Relaxed structures from a DFT study of the reaction O-Al(acac)2* + H2O + H2O → O-Al(OH)(acac)* + Hacac + H2O (co-reactant's ligand exchange; following O-H* + Al(acac)3 → O-Al(acac)2* + Hacac; the grafted Al is bonded to one O of the surface) on α-cristobalite SiO2(101) with 4.9 single silanols per nm²

They can include metastable forms, forms that only their symmetry keeps from distorting, and reference structures, such as a clean host or a free molecule. Many lattices were held, and may come from another functional. Learned potentials proposed many of the starting structures, and made any amorphous part.

A slab (1 Al, 10 C, 29 H, 68 O and 32 Si atoms), relaxed in r2SCAN+rVV10 with the first 40 atoms held:
140
Lattice="12.8567 0 0 -2.0524 12.6918 0 0 0 25" pbc="T T F"
H 7.08 2.814 6
H 3.353 5.987 6
H -0.375 9.16 6
H 8.755 12.333 6
H 1.73 0.184 6.474
H 10.859 3.357 6.474
H 7.132 6.53 6.474
H 3.405 9.703 6.474
O 5.86 1.102 7.332
O 2.133 4.275 7.332
O 11.262 7.448 7.332
O 7.535 10.621 7.332
Si 6.589 2.542 7.355
Si 2.862 5.715 7.355
Si -0.866 8.888 7.355
Si 8.264 12.061 7.355
Si 2.254 0.295 7.843
O 9.267 0.518 7.774
Si 11.383 3.467 7.843
O 5.539 3.691 7.774
Si 7.656 6.64 7.843
O 1.812 6.864 7.774
Si 3.929 9.813 7.843
O 10.941 10.037 7.774
O 0 2.816 7.898
O 9.129 5.989 7.898
O 5.402 9.162 7.898
O 1.675 12.335 7.898
Si 5.232 0.017 8.345
O 2.383 1.84 8.29
Si 1.505 3.19 8.345
O 11.512 5.013 8.29
Si 10.634 6.363 8.345
O 7.785 8.186 8.29
Si 6.907 9.536 8.345
O 4.058 11.358 8.29
O 7.806 2.577 8.414
O 4.078 5.75 8.414
O 0.351 8.923 8.414
O 9.481 12.096 8.414
Si 9.109 1.721 8.853
O 10.409 2.68 8.865
Si 5.378 4.893 8.855
O 6.682 5.847 8.866
Si 1.65 8.065 8.855
O 2.956 9.017 8.866
Si 10.778 11.238 8.852
O -0.775 12.192 8.867
O 5.229 0.644 9.838
O 1.526 3.853 9.807
O 10.665 7.008 9.822
O 6.935 10.168 9.826
O 1.445 7.486 10.35
O 10.546 10.667 10.346
O 8.949 1.159 10.361
O 5.19 4.328 10.361
O 0.122 2.136 11.217
Si 0.86 3.581 11.241
O 9.176 5.342 11.207
Si 9.974 6.752 11.249
O 5.453 8.521 11.246
Si 4.583 0.391 11.302
Si 6.252 9.932 11.262
O 1.737 11.673 11.264
O -0.199 4.757 11.569
O 8.954 7.955 11.584
O 5.251 11.157 11.575
O 3.584 1.613 11.669
Si 9.416 1.384 11.898
Si 5.65 4.543 11.9
Si 1.907 7.696 11.89
Si 11.057 10.842 11.873
O 3.381 7.074 12.126
O -0.341 10.197 12.054
O 10.891 0.796 12.182
O 7.124 3.935 12.164
O 9.513 2.953 12.28
O 2.029 3.652 12.347
O 5.767 6.11 12.281
O 2.027 9.25 12.286
O -1.676 12.403 12.28
O 5.77 0.409 12.408
Si 12.457 1.121 12.378
Si 8.67 4.324 12.368
O 11.123 6.745 12.392
Si 4.916 7.482 12.377
O 7.412 9.939 12.393
Si 1.188 10.637 12.404
Si -0.405 5.876 12.722
Si 8.73 9.072 12.737
Si 5.061 12.263 12.749
O 8.354 0.608 12.835
Si 3.321 2.772 12.775
O 0.856 6.879 12.821
O 10.006 10.059 12.836
O 4.612 3.753 12.858
O -0.106 1.83 13.824
O 8.91 5.047 13.819
O 5.095 8.177 13.844
O 1.375 11.32 13.817
H 0.834 1.846 14.089
H 9.828 5.017 14.131
O -0.746 5.129 14.136
H 6.009 8.283 14.142
O 2.869 2.172 14.206
H -0.406 4.229 14.237
H 8.62 7.377 14.188
O 8.414 8.321 14.154
H 4.574 10.65 14.197
O 4.964 11.533 14.194
H 11.31 7.963 14.527
H 3.394 1.484 14.681
H 6.116 2.038 14.811
Al 1.215 11.362 15.539
O 4.182 0.343 15.614
C 11.503 8.087 15.599
O 0.341 9.717 15.645
C -0.899 9.491 15.81
C 5.82 2.021 15.867
H -0.565 7.387 15.874
H 12.351 0.875 15.974
H 5.041 2.779 15.984
H 10.577 7.869 16.13
C 5.281 0.667 16.186
C 11.036 10.493 16.158
O -0.23 12.243 16.194
H 9.998 10.219 16.291
C -1.44 11.811 16.357
H 6.686 2.275 16.478
O 2.485 10.651 16.625
C 12.478 0.149 16.784
H 9.459 12.401 17.024
C 3.918 12.484 17.028
C 3.534 11.156 17.171
H 4.728 9.416 17.272
H 6.893 0.124 17.483
H 0.012 0.692 17.648
C 4.364 10.193 17.952
H 5.211 10.673 18.44
H 3.739 9.692 18.695

A slab (1 Al, 10 C, 29 H, 68 O and 32 Si atoms), relaxed in r2SCAN+rVV10 with the first 40 atoms held:
140
Lattice="12.8567 0 0 -2.0524 12.6918 0 0 0 25" pbc="T T F"
H 7.08 2.814 6
H 3.353 5.987 6
H -0.375 9.16 6
H 8.755 12.333 6
H 1.73 0.184 6.474
H 10.859 3.357 6.474
H 7.132 6.53 6.474
H 3.405 9.703 6.474
O 5.86 1.102 7.332
O 2.133 4.275 7.332
O 11.262 7.448 7.332
O 7.535 10.621 7.332
Si 6.589 2.542 7.355
Si 2.862 5.715 7.355
Si -0.866 8.888 7.355
Si 8.264 12.061 7.355
Si 2.254 0.295 7.843
O 9.267 0.518 7.774
Si 11.383 3.467 7.843
O 5.539 3.691 7.774
Si 7.656 6.64 7.843
O 1.812 6.864 7.774
Si 3.929 9.813 7.843
O 10.941 10.037 7.774
O 0 2.816 7.898
O 9.129 5.989 7.898
O 5.402 9.162 7.898
O 1.675 12.335 7.898
Si 5.232 0.017 8.345
O 2.383 1.84 8.29
Si 1.505 3.19 8.345
O 11.512 5.013 8.29
Si 10.634 6.363 8.345
O 7.785 8.186 8.29
Si 6.907 9.536 8.345
O 4.058 11.358 8.29
O 7.806 2.577 8.414
O 4.078 5.75 8.414
O 0.351 8.923 8.414
O 9.481 12.096 8.414
Si 9.109 1.721 8.853
O 10.409 2.68 8.865
Si 5.378 4.893 8.855
O 6.682 5.847 8.866
Si 1.65 8.065 8.855
O 2.955 9.017 8.866
Si 10.778 11.238 8.853
O -0.775 12.192 8.867
O 5.229 0.642 9.838
O 1.524 3.855 9.807
O 10.665 7.008 9.822
O 6.933 10.168 9.826
O 1.444 7.485 10.349
O 10.548 10.666 10.346
O 8.95 1.159 10.361
O 5.19 4.326 10.36
O 0.123 2.137 11.217
Si 0.86 3.583 11.241
O 9.178 5.343 11.207
Si 9.975 6.754 11.249
O 5.452 8.523 11.249
Si 4.584 0.392 11.303
Si 6.251 9.934 11.264
O 1.738 11.674 11.271
O -0.2 4.758 11.574
O 8.953 7.957 11.582
O 5.251 11.159 11.578
O 3.584 1.615 11.667
Si 9.418 1.386 11.897
Si 5.651 4.543 11.898
Si 1.908 7.695 11.889
Si 11.058 10.843 11.874
O 3.38 7.071 12.123
O -0.339 10.198 12.058
O 10.893 0.796 12.182
O 7.125 3.935 12.162
O 9.516 2.954 12.278
O 2.03 3.654 12.346
O 5.769 6.11 12.277
O 2.029 9.248 12.285
O -1.674 12.404 12.28
O 5.772 0.413 12.408
Si 12.459 1.122 12.378
Si 8.671 4.324 12.367
O 11.123 6.75 12.393
Si 4.915 7.48 12.377
O 7.412 9.94 12.392
Si 1.19 10.635 12.408
Si -0.406 5.879 12.725
Si 8.73 9.072 12.737
O 8.357 0.61 12.835
Si 3.322 2.773 12.773
O 0.856 6.88 12.822
O 10.006 10.06 12.837
Si 5.062 12.267 12.75
O 4.614 3.754 12.857
O -0.103 1.831 13.823
O 8.909 5.048 13.818
O 5.089 8.169 13.846
O 1.378 11.31 13.825
H 0.838 1.85 14.085
H 9.827 5.021 14.131
O -0.75 5.138 14.141
H 6.002 8.285 14.145
O 2.87 2.173 14.204
H -0.406 4.241 14.248
H 8.616 7.375 14.183
O 8.415 8.321 14.154
H 4.543 10.674 14.208
O 4.965 11.542 14.198
H 11.384 7.961 14.553
H 3.399 1.485 14.676
H 6.126 2.045 14.797
Al 1.223 11.37 15.548
O 4.198 0.348 15.6
C 11.487 8.12 15.632
O 0.338 9.734 15.676
C -0.906 9.522 15.833
C 5.829 2.034 15.853
H 12.389 0.93 15.996
H 5.048 2.79 15.964
H -0.619 7.417 15.994
H 10.516 7.933 16.091
C 5.29 0.681 16.18
C 11.036 10.535 16.166
O -0.211 12.267 16.207
H 9.995 10.274 16.294
C -1.426 11.849 16.367
H 6.692 2.292 16.464
O 2.494 10.669 16.638
C 12.504 0.196 16.799
C 3.919 12.508 17.039
H 9.478 12.458 17.03
C 3.535 11.182 17.192
H 4.732 9.446 17.331
H 6.887 0.156 17.504
H 0.041 0.725 17.671
C 4.355 10.229 17.997
H 5.193 10.717 18.492
H 3.719 9.734 18.735

A slab (1 Al, 10 C, 29 H, 68 O and 32 Si atoms), relaxed in r2SCAN+rVV10 with the first 40 atoms held:
140
Lattice="12.8567 0 0 -2.0524 12.6918 0 0 0 25" pbc="T T F"
H 7.08 2.814 6
H 3.353 5.987 6
H -0.375 9.16 6
H 8.755 12.333 6
H 1.73 0.184 6.474
H 10.859 3.357 6.474
H 7.132 6.53 6.474
H 3.405 9.703 6.474
O 5.86 1.102 7.332
O 2.133 4.275 7.332
O 11.262 7.448 7.332
O 7.535 10.621 7.332
Si 6.589 2.542 7.355
Si 2.862 5.715 7.355
Si -0.866 8.888 7.355
Si 8.264 12.061 7.355
Si 2.254 0.295 7.843
O 9.267 0.518 7.774
Si 11.383 3.467 7.843
O 5.539 3.691 7.774
Si 7.656 6.64 7.843
O 1.812 6.864 7.774
Si 3.929 9.813 7.843
O 10.941 10.037 7.774
O 0 2.816 7.898
O 9.129 5.989 7.898
O 5.402 9.162 7.898
O 1.675 12.335 7.898
Si 5.232 0.017 8.345
O 2.383 1.84 8.29
Si 1.505 3.19 8.345
O 11.512 5.013 8.29
Si 10.634 6.363 8.345
O 7.785 8.186 8.29
Si 6.907 9.536 8.345
O 4.058 11.358 8.29
O 7.806 2.577 8.414
O 4.078 5.75 8.414
O 0.351 8.923 8.414
O 9.481 12.096 8.414
Si 10.778 11.24 8.848
Si 9.106 1.718 8.853
O 10.407 2.677 8.865
Si 5.376 4.892 8.86
O 6.683 5.843 8.868
Si 1.65 8.07 8.855
O 2.958 9.016 8.867
O -0.773 12.192 8.866
O 5.285 0.648 9.824
O 1.538 3.84 9.82
O 10.628 6.974 9.843
O 6.959 10.158 9.824
O 8.925 1.131 10.346
O 10.555 10.669 10.34
O 5.163 4.349 10.372
O 1.428 7.551 10.372
O 0.048 2.175 11.197
O 1.78 11.648 11.216
Si 4.624 0.372 11.264
Si 0.855 3.579 11.251
O 9.174 5.362 11.342
Si 9.978 6.77 11.306
O 5.492 8.501 11.26
Si 6.276 9.926 11.26
O 5.249 11.138 11.526
O 3.584 1.578 11.562
O -0.144 4.797 11.596
O 8.992 8.001 11.645
Si 9.379 1.338 11.887
Si 5.621 4.518 11.92
Si 1.918 7.728 11.905
Si 11.069 10.886 11.859
O -0.32 10.248 12.036
O 7.091 3.897 12.141
O 3.389 7.101 12.085
O 10.864 0.752 12.15
O -1.647 12.456 12.228
Si 12.414 1.133 12.346
O 9.473 2.906 12.263
O 5.763 0.384 12.406
O 2.01 3.552 12.385
Si 8.632 4.277 12.423
O 5.718 6.071 12.367
O 11.159 6.766 12.415
Si 4.93 7.48 12.392
O 2.03 9.273 12.391
O 7.424 9.956 12.396
Si 1.201 10.668 12.375
Si 3.327 2.673 12.722
O 8.345 0.531 12.828
Si -0.375 5.904 12.758
Si 8.766 9.137 12.79
O 10.036 10.137 12.846
Si 5.036 12.188 12.752
O 4.579 3.692 12.854
O 0.885 6.919 12.856
O -0.187 1.831 13.804
O 1.299 11.474 13.784
O 8.772 4.855 13.937
O 5.172 8.148 13.861
H 5.017 9.104 13.938
H 3.208 0.937 14.126
H 0.734 1.798 14.109
O 2.972 1.88 14.107
O 4.822 11.348 14.086
H -0.444 4.218 14.222
O -0.655 5.16 14.179
H 9.622 5.236 14.188
O 8.595 8.483 14.263
H 7.72 8.118 14.439
H 1.917 11.179 14.49
H 1.259 8.602 14.934
H 10.408 0.79 14.984
H 9.944 2.497 15.253
C 9.897 1.483 15.653
H 7.675 3.016 15.824
O 2.957 10.647 15.789
Al 4.642 11.575 15.808
C 8.492 1.03 15.861
C 7.445 1.964 15.936
H 4.253 2.475 15.89
C 1.283 8.98 15.963
H 0.55 9.787 16.027
O 6.258 12.47 16.014
O 5.756 0.35 16.322
C 6.147 1.585 16.25
C 2.652 9.492 16.261
H 5.492 3.619 16.469
H 10.43 1.456 16.609
C 5.106 2.605 16.56
H 1.004 8.16 16.624
O 5.331 10.264 16.848
C 3.556 8.717 16.991
C 4.862 9.129 17.228
H 3.24 7.745 17.344
H 6.664 8.025 17.277
H 4.743 2.438 17.579
C 5.831 8.254 17.949
H 5.376 7.326 18.293
H 6.253 8.801 18.795

A slab (1 Al, 10 C, 29 H, 68 O and 32 Si atoms), relaxed in r2SCAN+rVV10 with the first 40 atoms held:
140
Lattice="12.8567 0 0 -2.0524 12.6918 0 0 0 25" pbc="T T F"
H 7.08 2.814 6
H 3.353 5.987 6
H -0.375 9.16 6
H 8.755 12.333 6
H 1.73 0.184 6.474
H 10.859 3.357 6.474
H 7.132 6.53 6.474
H 3.405 9.703 6.474
O 5.86 1.102 7.332
O 2.133 4.275 7.332
O 11.262 7.448 7.332
O 7.535 10.621 7.332
Si 6.589 2.542 7.355
Si 2.862 5.715 7.355
Si -0.866 8.888 7.355
Si 8.264 12.061 7.355
Si 2.254 0.294 7.843
O 9.266 0.518 7.774
Si 11.383 3.467 7.843
O 5.539 3.691 7.774
Si 7.656 6.64 7.843
O 1.812 6.864 7.774
Si 3.929 9.813 7.843
O 10.942 10.037 7.774
O 0 2.816 7.898
O 9.129 5.989 7.898
O 5.402 9.162 7.898
O 1.675 12.335 7.898
Si 5.232 0.017 8.345
O 2.383 1.84 8.29
Si 1.505 3.19 8.345
O 11.512 5.013 8.29
Si 10.634 6.363 8.345
O 7.785 8.186 8.29
Si 6.907 9.536 8.345
O 4.058 11.358 8.29
O 7.806 2.577 8.414
O 4.078 5.75 8.414
O 0.351 8.923 8.414
O 9.48 12.096 8.414
Si 9.107 1.718 8.857
O 10.407 2.676 8.866
Si 5.377 4.893 8.856
O 6.681 5.848 8.867
Si 1.649 8.064 8.851
O 2.955 9.017 8.867
Si 10.785 11.24 8.854
O -0.774 12.2 8.864
O 5.215 0.675 9.82
O 1.536 3.872 9.798
O 10.623 6.997 9.833
O 6.95 10.161 9.827
O 1.425 7.477 10.338
O 8.938 1.138 10.361
O 5.181 4.336 10.363
O 10.632 10.673 10.36
O 0.082 2.196 11.191
Si 0.846 3.627 11.223
Si 4.577 0.444 11.284
O 9.16 5.386 11.308
Si 9.965 6.792 11.291
O 5.434 8.569 11.285
Si 6.266 9.961 11.267
O 1.769 11.705 11.292
O -0.198 4.817 11.538
O 5.277 11.209 11.533
O 8.976 8.022 11.638
O 3.558 1.645 11.653
Si 9.413 1.37 11.895
Si 5.644 4.551 11.902
Si 1.923 7.683 11.865
Si -1.742 10.91 11.891
O 3.393 7.045 12.06
O 10.897 0.794 12.168
O 9.495 2.941 12.248
O 7.105 3.916 12.157
O 2.069 9.243 12.236
O -0.286 10.287 12.192
O -1.629 12.484 12.245
O 2.005 3.682 12.341
O 5.773 6.117 12.288
O 5.792 0.505 12.356
Si 12.452 1.171 12.354
Si 8.648 4.307 12.411
O 11.146 6.794 12.402
Si 4.915 7.482 12.377
O 7.415 9.974 12.405
Si 1.281 10.646 12.434
Si -0.395 5.908 12.721
Si 5.037 12.297 12.71
Si 3.296 2.803 12.763
O 0.878 6.901 12.828
Si 8.77 9.164 12.778
O 10.033 10.167 12.838
O 8.381 0.569 12.861
O 4.591 3.774 12.859
O -0.125 1.889 13.798
O 8.822 4.91 13.91
O 5.152 8.079 13.874
O 1.654 11.269 13.856
H 4.981 9.018 14.018
H 0.813 1.902 14.072
O -0.708 5.133 14.122
O 4.72 11.501 14.101
O 2.835 2.19 14.187
H -0.43 4.208 14.175
H 9.729 5.08 14.198
H 3.758 11.382 14.195
O 8.639 8.525 14.264
H 7.875 7.955 14.41
H 11.217 7.911 14.62
H 3.368 1.522 14.679
H 6.061 2.173 14.85
O 4.174 0.403 15.628
C -1.195 8.025 15.615
O 0.438 9.725 15.63
Al 1.261 11.386 15.553
H -0.327 7.372 15.689
H 12.294 0.769 15.798
C -0.796 9.448 15.785
C 5.745 2.145 15.901
H 4.934 2.871 15.998
C 11.096 10.423 16.092
O -0.241 12.237 16.083
C 5.251 0.774 16.217
H 10.066 10.11 16.204
C -1.439 11.759 16.249
H 10.888 7.735 16.328
H 6.587 2.435 16.526
C 12.434 0.068 16.627
O 2.516 10.748 16.701
H 9.428 12.289 16.863
C 3.904 12.621 17.076
C 3.543 11.291 17.255
H 4.807 9.61 17.439
H 6.857 0.297 17.547
H -0.07 0.65 17.483
C 4.37 10.373 18.09
H 5.168 10.895 18.616
H 3.727 9.85 18.802

A slab (1 Al, 10 C, 33 H, 70 O and 32 Si atoms), relaxed in r2SCAN+rVV10 with the first 40 atoms held:
146
Lattice="12.8567 0 0 -2.0524 12.6918 0 0 0 25" pbc="T T F"
H 7.08 2.814 6
H 3.353 5.987 6
H -0.375 9.16 6
H 8.755 12.333 6
H 1.73 0.184 6.474
H 10.859 3.357 6.474
H 7.132 6.53 6.474
H 3.405 9.703 6.474
O 5.86 1.102 7.332
O 2.133 4.275 7.332
O 11.262 7.448 7.332
O 7.535 10.621 7.332
Si 6.589 2.542 7.355
Si 2.862 5.715 7.355
Si -0.866 8.888 7.355
Si 8.264 12.061 7.355
Si 2.254 0.294 7.843
O 9.266 0.518 7.774
Si 11.383 3.467 7.843
O 5.539 3.691 7.774
Si 7.656 6.64 7.843
O 1.812 6.864 7.774
Si 3.929 9.813 7.843
O 10.942 10.037 7.774
O 0 2.816 7.898
O 9.129 5.989 7.898
O 5.402 9.162 7.898
O 1.675 12.335 7.898
Si 5.232 0.017 8.345
O 2.383 1.84 8.29
Si 1.505 3.19 8.345
O 11.512 5.013 8.29
Si 10.634 6.363 8.345
O 7.785 8.186 8.29
Si 6.907 9.536 8.345
O 4.058 11.358 8.29
O 7.806 2.577 8.414
O 4.078 5.75 8.414
O 0.351 8.923 8.414
O 9.48 12.096 8.414
Si 9.107 1.719 8.854
O 10.408 2.677 8.866
Si 5.376 4.893 8.856
O 6.681 5.847 8.867
Si 1.648 8.063 8.852
O 2.954 9.016 8.866
Si 10.787 11.24 8.855
O -0.775 12.203 8.863
O 5.2 0.658 9.827
O 1.55 3.888 9.79
O 10.62 6.997 9.834
O 6.949 10.153 9.829
O 1.42 7.471 10.337
O 8.936 1.14 10.355
O 5.177 4.334 10.363
O 10.652 10.676 10.365
O 0.076 2.218 11.15
Si 0.841 3.648 11.204
Si 4.574 0.45 11.301
O 9.133 5.418 11.319
Si 9.958 6.813 11.294
O 5.403 8.595 11.302
Si 6.25 9.978 11.266
O 1.762 11.719 11.366
O -0.207 4.836 11.507
O 5.278 11.247 11.499
O 8.986 8.058 11.633
O 3.557 1.663 11.653
Si 9.412 1.39 11.885
Si 5.636 4.561 11.901
Si 1.91 7.683 11.866
Si -1.736 10.933 11.899
O 3.38 7.042 12.067
O 10.898 0.816 12.156
O 9.494 2.964 12.22
O 7.094 3.923 12.165
O 2.049 9.24 12.235
O -0.293 10.311 12.245
O -1.626 12.516 12.226
Si 12.452 1.2 12.319
O 1.988 3.694 12.336
O 5.768 6.13 12.272
O 5.797 0.535 12.363
Si 8.637 4.322 12.411
O 11.135 6.802 12.409
Si 4.9 7.488 12.381
O 7.395 9.989 12.408
Si 1.282 10.647 12.506
Si -0.41 5.907 12.709
Si 5.043 12.32 12.694
Si 3.284 2.82 12.755
O 0.866 6.896 12.833
Si 8.763 9.197 12.772
O 10.005 10.225 12.834
O 8.388 0.59 12.855
O 4.574 3.797 12.863
O -0.127 1.943 13.755
O 8.816 4.901 13.918
O 5.144 8.059 13.888
O 1.682 11.194 13.942
H 0.813 1.951 14.023
H -0.486 4.152 14.095
O -0.713 5.093 14.091
H 4.892 8.973 14.069
O 4.76 11.496 14.07
O 2.815 2.202 14.182
H 9.724 5.08 14.198
H 3.807 11.338 14.201
O 8.632 8.557 14.261
H 7.847 8.017 14.411
H 3.321 1.491 14.643
H 12.146 0.073 14.982
H 5.64 2.617 15.167
H 9.244 11.286 15.527
H 0.37 7.08 15.562
O -0.399 11.931 15.592
O 4.074 0.427 15.704
C -1.474 11.207 15.675
Al 1.379 11.3 15.696
C 10.09 11.949 15.706
H 11.465 7.193 15.835
H 10.426 9.317 15.771
C -1.476 9.824 15.785
C -0.315 9.057 15.93
O 0.861 9.547 15.949
C -0.417 7.582 16.127
C 5.324 2.381 16.191
C 5.108 0.907 16.305
O 3.088 10.742 16.269
H 4.392 2.927 16.356
H 5.867 10.529 16.352
H 1.484 0.762 16.583
H 9.976 12.409 16.696
C 4.02 11.409 16.822
H 6.094 2.733 16.876
C 6.035 0.113 16.978
H -0.251 7.356 17.186
C 5.23 10.64 17.238
H 2.004 2.039 17.271
H 6.88 0.6 17.447
O 1.609 1.182 17.46
H 4.945 9.64 17.569
O 1.03 11.639 17.715
H 0.555 12.504 17.821
H 5.804 11.155 18.009
H 1.831 11.696 18.247

A slab (1 Al, 10 C, 33 H, 70 O and 32 Si atoms), relaxed in r2SCAN+rVV10 with the first 40 atoms held:
146
Lattice="12.8567 0 0 -2.0524 12.6918 0 0 0 25" pbc="T T F"
H 7.08 2.814 6
H 3.353 5.987 6
H -0.375 9.16 6
H 8.755 12.333 6
H 1.73 0.184 6.474
H 10.859 3.357 6.474
H 7.132 6.53 6.474
H 3.405 9.703 6.474
O 5.86 1.102 7.332
O 2.133 4.275 7.332
O 11.262 7.448 7.332
O 7.535 10.621 7.332
Si 6.589 2.542 7.355
Si 2.862 5.715 7.355
Si -0.866 8.888 7.355
Si 8.264 12.061 7.355
Si 2.254 0.294 7.843
O 9.266 0.518 7.774
Si 11.383 3.467 7.843
O 5.539 3.691 7.774
Si 7.656 6.64 7.843
O 1.812 6.864 7.774
Si 3.929 9.813 7.843
O 10.942 10.037 7.774
O 0 2.816 7.898
O 9.129 5.989 7.898
O 5.402 9.162 7.898
O 1.675 12.335 7.898
Si 5.232 0.017 8.345
O 2.383 1.84 8.29
Si 1.505 3.19 8.345
O 11.512 5.013 8.29
Si 10.634 6.363 8.345
O 7.785 8.186 8.29
Si 6.907 9.536 8.345
O 4.058 11.358 8.29
O 7.806 2.577 8.414
O 4.078 5.75 8.414
O 0.351 8.923 8.414
O 9.48 12.096 8.414
Si 9.107 1.719 8.854
O 10.408 2.677 8.867
Si 5.377 4.894 8.854
O 6.682 5.848 8.867
Si 1.648 8.064 8.853
O 2.954 9.016 8.866
Si 10.787 11.24 8.853
O -0.776 12.204 8.864
O 5.195 0.649 9.832
O 1.549 3.88 9.796
O 10.615 6.997 9.835
O 6.96 10.158 9.825
O 1.422 7.478 10.341
O 8.93 1.141 10.356
O 5.185 4.339 10.361
O 10.653 10.667 10.359
O 0.052 2.227 11.155
Si 0.829 3.65 11.207
Si 4.564 0.457 11.307
O 9.13 5.418 11.323
Si 9.95 6.816 11.294
O 5.383 8.614 11.278
Si 6.24 9.99 11.25
O 1.734 11.738 11.392
O -0.209 4.848 11.505
O 5.279 11.269 11.462
O 3.566 1.69 11.645
O 8.973 8.058 11.631
Si 9.396 1.388 11.889
Si 5.633 4.587 11.899
Si 1.905 7.7 11.872
Si -1.747 10.932 11.895
O 3.375 7.062 12.082
O 10.881 0.813 12.165
O 9.476 2.962 12.225
O 7.084 3.942 12.188
O 2.036 9.257 12.241
O -1.643 12.517 12.211
Si 12.435 1.199 12.318
O 5.77 6.159 12.255
O -0.31 10.312 12.263
O 5.786 0.531 12.372
O 1.962 3.683 12.356
Si 8.632 4.327 12.42
O 11.128 6.812 12.409
Si 4.898 7.514 12.373
O 7.375 9.992 12.403
Si 1.264 10.659 12.532
Si -0.414 5.918 12.707
Si 5.032 12.309 12.682
Si 3.286 2.84 12.753
O 0.859 6.909 12.835
Si 8.743 9.2 12.766
O 9.984 10.23 12.824
O 8.372 0.586 12.859
O 4.555 3.841 12.854
O -0.147 1.923 13.764
O 8.83 4.905 13.924
O 5.162 8.099 13.87
H 0.79 1.947 14.028
H 4.921 9.02 14.04
O 1.652 11.194 13.972
O 4.759 11.435 14.028
H -0.49 4.166 14.102
O -0.722 5.106 14.09
O 2.872 2.201 14.189
H 9.741 5.079 14.196
H 3.808 11.316 14.203
O 8.606 8.565 14.257
H 7.803 8.053 14.411
H 3.462 1.51 14.599
H 9.736 12.438 14.697
H 5.927 2.513 14.844
O -0.555 11.958 15.374
O 4.268 0.467 15.515
H 0.422 7.133 15.646
C -1.636 11.198 15.587
C 9.924 11.918 15.639
H 11.491 7.218 15.652
C -1.553 9.845 15.731
Al 1.435 11.367 15.749
H 1.387 0.232 15.836
H 10.371 9.298 15.761
H 9.106 11.229 15.838
C 5.643 2.363 15.892
C -0.351 9.103 15.874
O 0.798 9.611 15.901
C 5.32 0.919 16.106
H 4.764 2.99 16.067
C -0.449 7.627 16.075
O 3.116 10.745 16.285
H 2.102 1.939 16.372
H 9.963 12.689 16.416
H 6.466 2.694 16.523
H 5.816 10.285 16.461
C 6.181 0.113 16.848
O 1.575 1.247 16.793
C 4.071 11.404 16.813
H 2.227 0.593 17.249
H -0.452 7.425 17.153
H 7.049 0.576 17.299
C 5.218 10.595 17.326
O 0.902 11.908 17.417
H 4.85 9.69 17.811
H 5.859 11.162 18.001
H 1.572 11.884 18.103
